{"formula": "Pt₄Se₅Te₃", "sg": "P3m1", "xc": "PBE+D3(BJ)", "DOS within ~0.4 eV of E_F [states/eV per atom]": 0.332}
{"formula": "Hf₂SSe₂Te", "sg": "P3m1", "case": "neutral selenium vacancy defect (site 1 of 2), 24-atom cell, from the pure elements", "xc": "r2SCAN+D3(BJ)", "E_f [eV]": 4.37}
{"formula": "α-Nb₂C (1 0 0)", "sg": "Pnma", "case": "16.3 Å film", "xc": "PBE", "work function [eV]": 3.30}
{"formula": "CsCdF3", "sg": "R-3m", "case": "Sr substituting for Cs, under +3% of biaxial strain in the (111) plane (on the ordered crystal's own axes), 1 in 8", "xc": "PBE", "cell parameter a [Å]": 6.640, "c [Å]": 7.650, "mean dopant-site bond length (CN = 12) [Å]": 3.015, "lattice volume change on a per-atom basis [%]": -0.457}
{"formula": "SnZnSb₂ (1 1 0)", "sg": "I4̄2d", "case": "8.9 Å film", "xc": "r2SCAN+rVV10", "electron affinity (EA) [eV]": 4.54}
{"formula": "Al₄As₃P", "sg": "P4̄3m", "case": "neutral hydrogen interstitial, 32-atom cell", "xc": "PBEsol0", "remark": "doubtful: the moment doesn't fit the electron count, so bands are partly filled on this k-mesh", "calculated widest band gap in the vicinity of the Fermi level [eV]": 1.534, "calculated E_LUMO − E_HOMO [eV]": 0.000, "total magnetic moment per cell [μ_B]": 0.750, "largest local spin magnetic moment μ_spin [μ_B]": 0.107}
{"formula": "bcc Fe (1 1 0)", "sg": "Im3̄m", "case": "7.9 Å film", "xc": "PBEsol", "DOS within ~0.2 eV of E_F [states/eV per atom]": 1.240, "electron spin polarization in an energy window around E_F [%]": 21.08, "largest local spin magnetic moment μ_spin [μ_B]": 2.422}
{"formula": "TiSSe", "sg": "P3m1", "case": "chlorine atom occupying a selenium lattice site, 1 in 9", "xc": "PBE+D3(BJ)", "remark": "doubtful", "DOS within ~0.4 eV of E_F [states/eV per atom]": 0.318}